At the PET-OMAD-S (machine-learned potential) level, argutite (germanium(IV) oxide) (+1.2% biaxial strain in the (001) plane) shows an energy relative to the unstrained cell of 2.908 meV/atom and a mean in-plane stress, positive in tension of 4.002 GPa. According to PBEsol, ordered Ga0.25Al0.75N in P-43m has a mean electron effective mass of 0.44 electron masses. At the PBEsol level, AlO4ScZn in R3m (-3.6% biaxial strain in the (0001) plane) shows an energy relative to the unstrained cell of 30.25 meV/atom and a mean in-plane stress, positive in tension of -13.34 GPa. According to MACE-MPA-0 (machine-learned potential), elemental tantalum in Im-3m has a shear modulus (Hill average) of 34.28 GPa, a Young's modulus (Hill average) of 97.35 GPa, an elastic constant C11 of 240.6 GPa, an elastic constant C12 of 184.0 GPa, an elastic constant C44 of 38.96 GPa and a Poisson's ratio (Hill average) of 0.420. Measurements on Ta (Im-3m) find a shear modulus of 69.2 GPa (bcc, polycrystal, 298 K), a Young's modulus of 186 GPa (wire), a C11 of 267 GPa (single crystal, 300 K), a C12 of 154.46 GPa (cubic, single crystal, 298 K), a C44 of 82.5 GPa (bcc, 298 K) and a Poisson's ratio of 0.34 (polycrystal, annealed, commercial purity). At the PET-OMat-S (machine-learned potential) level, ordered Hf0.25Zr0.75Se2 in C2/m (+1.2% uniaxial strain along [100]) shows a volume of 26.6 Å³ per atom. According to vdW-DF-C09, a sheet of HfS2Se2Sn (+1.6% biaxial strain in its plane) has a work function of 6.27 eV. At the PBE level, CuO4Zn3 in C2/m shows a calculated band gap of 0.00 eV. At the PET-MAD-S 1.6 (machine-learned potential) level, a sheet of PtSe4Sn (+1.5% biaxial strain in its plane) shows an energy relative to the unstrained cell of 4.993 meV/atom and a mean in-plane stress, positive in tension of 1.247 N/m. At the PBEsol level, zinc tin trioxide in Pnma shows a density of 6.961 g/cm³, a mean distance to the nearest neighbour of 2.016 Å, a lattice constant a of 5.323 Å, a lattice constant b of 7.832 Å, a lattice constant c of 5.312 Å and a shortest distance from Sn to another atom of 2.039 Å. According to revPBE, SSe3TaW in P3m1 (-0.75% biaxial strain in the (0001) plane) has a density of states within about 0.2 eV of the Fermi level of 0.442 states/eV per atom. According to PET-OMat-S (machine-learned potential), CoLa2Ni7Zn2 in P-6m2 (+2% biaxial strain in the (0001) plane) has a volume of 15.2 Å³ per atom. According to PBE+D3(BJ), ordered MoSe1.25Te0.75 in Pm (remark: without LO-TO splitting) has a highest zone-center phonon frequency of 331 cm⁻¹. At the MACE-MPA-0 (machine-learned potential) level, Bi2ClP in P3m1 (remark: doubtful: it includes the strain energy of another functional's geometry) shows a formation energy of -0.19 eV per atom. At the PBE level, CoNiTe2 in P-3m1 (+2% uniaxial strain along [0001], other dimensions held) shows a lowest optical phonon at the zone centre (negative if imaginary) of 86.98 cm⁻¹. At the rigid-ion Morse (force field) level, perovskite gadolinium scandium oxide (-0.5% biaxial strain in the (001) plane) shows an energy relative to the unstrained cell of 0.585 meV/atom and a mean in-plane stress, positive in tension of -1.491 GPa. According to PBE+D3(BJ), MgSnO3 in P4mm (on the lattice of MgGeO3) (remark: doubtful) has a calculated smallest direct gap of 1.714 eV. At the r2SCAN level, C3Si2 in I-4m2 (+2.4% uniaxial strain along [001]) shows a lattice constant a of 2.957 Å, a lattice constant c of 21.82 Å, a density of 3.209 g/cm³, a mean distance to the nearest neighbour of 1.825 Å, a shortest distance from Si to its first shell of neighbours of 1.864 Å and a longest distance from Si to its first shell of neighbours of 1.870 Å. According to LDA, PbHg4S5 in Imm2 has a volume of 25.6 Å³ per atom. At the PET-OMAD-S+D3(BJ) (machine-learned potential) level, ordered In0.125Ga0.625Al0.25Te in P3m1 shows a formation energy of -0.24 eV per atom. According to PBE, ordered In0.6Ga0.2Al0.2Sb in P1 (Cm order with 37% unlike pairs) has a volume of 33.9 Å³ per atom. At the PBE level, gamma-trisilicon tetranitride shows a density of 3.943 g/cm³, a mean distance to the nearest neighbour of 1.817 Å, a lattice constant a of 7.790 Å and a mean distance from the Si site to its first shell of neighbours of 1.865 Å. In the lab, it shows a density of 3.93 g/cm³ (γ, powder, X-ray density, X-ray diffraction) and a = 7.8 Å (γ, powder, X-ray diffraction). According to AM05, hafnium(III) nitride in Fm-3m (on the lattice of NbN) has a calculated band gap of 0.00 eV. In the lab, unstrained HfN (Fm-3m) shows a band gap of 0 eV (a metal, no gap). According to PET-MAD-S 1.6 (machine-learned potential), ordered Ba0.5Sr0.5TaO3 in P4/mmm (-1.6% uniaxial strain along [100]) has an energy relative to the unstrained cell of 4.028 meV/atom and a uniaxial stress, positive in tension of -6.148 GPa. At the PBE level, O6Pb2SnTi in P4mm shows a volume of 13.9 Å³ per atom. At the PET-OMAD-S (machine-learned potential) level, Al5As6Ga in Cm shows a volume of 22.9 Å³ per atom. At the PBEsol level, AgPd2Sb in R-3m (at 4.5 GPa) shows a volume of 16.4 Å³ per atom. At the PBE level, RuCoNi2 in Cc (-2.4% uniaxial strain along [100]) shows a volume of 11.6 Å³ per atom. At the LDA level, ClCrP in P-6m2 shows a calculated band gap of 0.00 eV. At the LDA level, beta-CuBr in P63mc shows an energy relative to the P63/mmc structure of -51.34 meV/atom. According to HSE06@PBE, Nowotny–Juza lithium zinc phosphide (-0.5% uniaxial strain along [001]) has a calculated smallest direct gap of 2.670 eV. According to LDA, Li2Pb in Fd-3m (remark: without LO-TO splitting) has a highest zone-center phonon frequency of 491 cm⁻¹. At the PBE+D3(BJ) level, ordered W0.5Mo0.5Se2 in Pmmn (+1% biaxial strain in the (010) plane, other dimensions held) shows a mean distance to the nearest neighbour of 2.538 Å, a shortest distance from Mo to its first shell of neighbours of 2.537 Å and a longest distance from Mo to its first shell of neighbours of 2.541 Å.